DFT results

Formula	Space group	System	Method	Remark	Result	experiment
γ-InSe	R3m	-	LDA	-	VRH shear modulus G 15.60 GPa; aggregate Young's modulus Y (VRH) 39.76 GPa	-
IrSb₃ skutterudite	-	cell parameters taken from CoSb₃	PET-OMAD-S (machine-learned potential)	-	VRH shear modulus G 67.61 GPa; aggregate Young's modulus Y (VRH) 178.1 GPa; C11 290.5 GPa; C12 98.70 GPa; C44 53.33 GPa; Hill-averaged Poisson ratio 0.318	-
Ba₄As₂O	I4/mmm	cell parameters taken from Ba₄Sb₂O	PET-OMat-S+D3(BJ) (machine-learned potential)	-	VRH shear modulus G 18.83 GPa; aggregate Young's modulus Y (VRH) 45.81 GPa; C11 64.52 GPa; C12 11.14 GPa; C13 12.30 GPa; C33 44.84 GPa	-
MoCoGe	P-62m	-	MACE-MPA-0 (machine-learned potential)	-	VRH shear modulus G 70.66 GPa; aggregate Young's modulus Y (VRH) 191.2 GPa; C11 288.8 GPa; C12 170.1 GPa; C13 188.2 GPa; C33 282.4 GPa	-
CuAu-ordered GaInSb₂	P-4m2	-	PET-OMAD-S+D3(BJ) (machine-learned potential)	-	VRH shear modulus G 23.32 GPa; aggregate Young's modulus Y (VRH) 60.63 GPa; C11 88.73 GPa; C12 22.99 GPa; C13 40.23 GPa; C33 70.67 GPa	-
hexagonal ZnSe	-	-	Stillinger-Weber (force field)	-	VRH shear modulus G 27.08 GPa; aggregate Young's modulus Y (VRH) 71.02 GPa; C11 100.5 GPa; C12 45.30 GPa; C13 42.39 GPa; C33 103.1 GPa	ZnSe (F-43m): shear modulus 29 GPa (polycrystal, 298 K), Young's modulus 70 GPa
Mn₂Mg₂N	P4/mmm	-	PET-OMat-S (machine-learned potential)	not the ground state	VRH shear modulus G 47.38 GPa; aggregate Young's modulus Y (VRH) 114.3 GPa; C11 132.2 GPa; C12 19.23 GPa; C13 39.88 GPa; C33 121.6 GPa	-
Al₅PtW₂	P4/mmm	-	MACE-MPA-0 (machine-learned potential)	-	VRH shear modulus G 37.04 GPa; aggregate Young's modulus Y (VRH) 104.2 GPa; C11 219.4 GPa; C12 218.7 GPa; C13 125.3 GPa; C33 292.1 GPa	-
HfTi₅CN₅	Cm	-	PET-MAD-S 1.6 (machine-learned potential)	-	VRH shear modulus G 157.5 GPa; aggregate Young's modulus Y (VRH) 389.9 GPa; Hill-averaged Poisson ratio 0.238; speed of sound (longitudinal, polycrystalline) 8.163 km s⁻¹; transverse wave speed cT in a polycrystalline solid 4.785 km s⁻¹; Debye temperature ΘD from the average sound velocity 731.7 K	-
AlSc₃O₆	R3	-	MACE-MPA-0 (machine-learned potential)	-	VRH shear modulus G 89.79 GPa; aggregate Young's modulus Y (VRH) 230.6 GPa; C11 320.7 GPa; C12 142.5 GPa; C13 104.3 GPa; C33 270.0 GPa	-
Cd₂CaPSb	P3m1	-	PBEsol	-	VRH shear modulus G 26.70 GPa; aggregate Young's modulus Y (VRH) 68.54 GPa; C11 96.80 GPa; C12 40.04 GPa; C13 30.66 GPa; C33 81.96 GPa	-
NbTiH₄	R-3m	-	PET-OMat-S (machine-learned potential)	-	VRH shear modulus G 38.29 GPa; aggregate Young's modulus Y (VRH) 106.3 GPa; C11 224.6 GPa; C12 121.7 GPa; C13 128.6 GPa; C33 209.9 GPa	-
Nb₅Ta₃P₈	P3m1	-	PET-OMat-S (machine-learned potential)	-	VRH shear modulus G 119.5 GPa; aggregate Young's modulus Y (VRH) 296.4 GPa; C11 274.5 GPa; C12 119.6 GPa; C13 130.6 GPa; C33 438.6 GPa	-
AlInScN₃	P3m1	-	MACE-MPA-0 (machine-learned potential)	-	VRH shear modulus G 109.4 GPa; aggregate Young's modulus Y (VRH) 278.7 GPa; C11 376.1 GPa; C12 145.2 GPa; C13 102.0 GPa; C33 395.1 GPa	-
Cd₂SSe	P3m1	cell parameters taken from Hg₂SSe	PBE	-	VRH shear modulus G 16.36 GPa; aggregate Young's modulus Y (VRH) 43.36 GPa; C11 64.31 GPa; C12 32.50 GPa; C13 26.35 GPa	-
Al₄P₂AsSb	Pmm2	-	GFN1-xTB (tight binding)	-	VRH shear modulus G 28.93 GPa; aggregate Young's modulus Y (VRH) 76.26 GPa	-